{"formula": "Mo8Ti2Ge3Si3", "sg": "P1, triclinic", "case": "V_Ti⁰ center, 32-atom cell", "xc": "DFT-LDA", "near-Fermi-level density of states (DOS, window half-width ≈ 0.4 eV) [states/eV per atom]": 0.586}
{"formula": "monoclinic ferric arsenate(010) slab", "sg": "P21/c, monoclinic", "case": "12.2 Å film", "xc": "r2SCAN+rVV10", "remark": "not the ground state", "ionization energy [eV]": 7.28}
{"formula": "CdHg2Zn2Se5", "sg": "Imm2", "case": "(010) surface, 4.2 Å film", "xc": "r²SCAN", "γ_surf [J/m2]": 0.24}
{"formula": "Cr8Ru5", "sg": "R-3m", "case": "(10-11) surface, 11.8 Å film", "xc": "HSE", "E_vac − EF [eV]": 4.45}
{"formula": "Ga4ZnMg3(100) slab", "sg": "Immm, orthorhombic", "case": "6.0 Å film", "xc": "GGA-PBEsol", "near-Fermi-level density of states (DOS, window half-width ≈ 0.2 eV) [states/eV per atom]": 0.400}
{"formula": "VMo", "sg": "Pmmn", "case": "(100) surface, 9.2 Å film", "xc": "vdW-DF3-opt1", "remark": "doubtful: it includes the strain energy of another functional's geometry", "γ_surf [J/m2]": 3.38}
{"formula": "Ga3Al4B3P8As2", "sg": "Cm, monoclinic", "xc": "r²SCAN", "mean bond length at the Ga site for 4-fold coordination [angstrom]": 2.364, "mean bond length at the B site for 4-fold coordination [angstrom]": 2.104}
{"formula": "BiCaSbO4", "sg": "Cm, monoclinic", "xc": "r²SCAN", "volume [Å³/atom]": 16.8}
{"formula": "VTiO4", "sg": "Pmc21, orthorhombic", "xc": "GGA-PBEsol", "net spin moment [μB/atom]": 0.16}
{"formula": "PbCdI4", "sg": "C2/m", "case": "In substituting for Cd, 1 in 6", "xc": "HSE06+D3(BJ)", "remark": "doubtful: the cell isn't fully relaxed", "theoretical max. energy gap near EF [eV]": 0.986, "theoretical highest occupied to lowest unoccupied eigenvalue gap [eV]": 0.000, "total magnetic moment per cell [μB]": 0.503, "highest spin magnetic moment among all atomic sites [μB]": 0.184}
{"formula": "Fe2YGe2", "sg": "I4/mmm, tetragonal", "case": "Al_Fe center, 1 in 10", "xc": "GGA-PBEsol", "lattice parameter a [angstrom]": 3.926, "length of lattice vector c [angstrom]": 10.19, "mean dopant–neighbour distance over the 4 closest atoms [angstrom]": 2.465, "volume change per atom [%]": 1.503}
{"formula": "Zn3CaGe2(110) slab", "sg": "C2/m, monoclinic", "case": "7.8 Å film", "xc": "r2SCAN+SOC", "remark": "doubtful: it includes the strain energy of another functional's geometry", "γ_surf [J/m2]": 0.75}
{"formula": "Pd3NiZn2", "sg": "Cmmm", "case": "(010) surface, 12.7 Å film", "xc": "r²SCAN", "net spin moment [μB/atom]": 0.15}
{"formula": "SnCdGe2O6(010) slab", "sg": "C2/c, monoclinic", "case": "10.0 Å film", "xc": "DFT-LDA", "theoretical lowest direct band-gap energy E_dir [eV]": 1.449}
{"formula": "ScAsSe", "sg": "Pnma, orthorhombic", "xc": "GGA-PBEsol", "volume [Å³/atom]": 19.0}
{"formula": "TlSe-type InGaTe2", "sg": "I4/mcm", "case": "Au substituting for In, 12.5% Au", "xc": "GGA-PBEsol", "theoretical highest occupied to lowest unoccupied eigenvalue gap [eV]": 0.000}
{"formula": "OsTaSb(110) slab", "sg": "F-43m, cubic", "case": "10.9 Å film", "xc": "HSE", "theoretical band gap Eg [eV]": 0.23}
{"formula": "Hf3Ru2Pd", "sg": "P4/mmm", "xc": "GGA-PBEsol", "B0 [GPa]": 191}
{"formula": "Pt3RhSr2Si4", "sg": "P-4m2, tetragonal", "case": "La_Sr center, 1 in 8", "xc": "r²SCAN", "substitution energy [eV]": -1.04}
{"formula": "Pd3Y4Ge", "sg": "Pmm2, orthorhombic", "case": "V_Y⁰ center (next to 4 Ge and 3 Pd), 32-atom cell, from the pure elements", "xc": "PET-OMat-S (machine-learned potential)", "defect formation enthalpy ΔHf [eV]": 3.01}
{"formula": "MnRbP(101) slab", "sg": "P4/nmm, tetragonal", "case": "14.5 Å film", "xc": "GGA-PBEsol", "E_vac − EF [eV]": 2.92}
{"formula": "Ga8Sr3", "sg": "P-1, triclinic", "case": "V_Ga⁰ center (site 2 of 4), 44-atom cell, Ga-rich", "xc": "HSE", "remark": "doubtful: it includes the strain energy of another functional's geometry", "defect formation enthalpy ΔHf [eV]": 1.96}
{"formula": "GdYCuO4", "sg": "Cmcm", "xc": "GGA-PBEsol", "net spin moment [μB/atom]": 1.00}
{"formula": "Li3K2I5", "sg": "C2/m, monoclinic", "case": "Na_Li center (4-fold site), 1 in 9", "xc": "HSE06+SOC", "theoretical max. energy gap near EF [eV]": 4.554, "theoretical highest occupied to lowest unoccupied eigenvalue gap [eV]": 4.554}
{"formula": "AgNi2IrO6", "sg": "R3, rhombohedral", "xc": "HSE", "remark": "doubtful", "highest spin magnetic moment among all atomic sites [μB]": 1.642}
{"formula": "PbCsCO3F", "sg": "P-6m2, hexagonal", "case": "Si_C center, 1 in 6", "xc": "r²SCAN", "remark": "doubtful: the cell's symmetry or starting geometry may have kept it from a lower structure", "substitution energy [eV]": -1.64}
{"formula": "Heusler AlPd2Hf(110) slab", "sg": "Fm-3m, cubic", "case": "6.7 Å film", "xc": "GGA-PBEsol", "γ_surf [J/m2]": 1.64}
{"formula": "YPd2Sn", "sg": "Fm-3m", "xc": "WC", "near-Fermi-level density of states (DOS, window half-width ≈ 0.2 eV) [states/eV per atom]": 0.507, "avg. Fermi velocity vF [10⁵ m/s]": 5.124}
{"formula": "Al4GaAg3Ba2", "sg": "P-4m2, tetragonal", "case": "Mg_Ag center (4-fold site), 16.7% Mg", "xc": "HSE", "near-Fermi-level density of states (DOS, window half-width ≈ 0.4 eV) [states/eV per atom]": 0.472}
{"formula": "Zn3Zr2Sc", "sg": "P4/mmm, tetragonal", "xc": "HSE", "near-Fermi-level density of states (DOS, window half-width ≈ 0.2 eV) [states/eV per atom]": 0.519}
{"formula": "GaAlAg2S2Te2", "sg": "C2, monoclinic", "xc": "r²SCAN", "ΔEf [eV per atom]": -0.55}
{"formula": "TaZrHf2Si2", "sg": "Fmm2, orthorhombic", "case": "Nb_Hf center, 1 in 12", "xc": "GGA-PBEsol", "near-Fermi-level density of states (DOS, window half-width ≈ 0.4 eV) [states/eV per atom]": 0.455}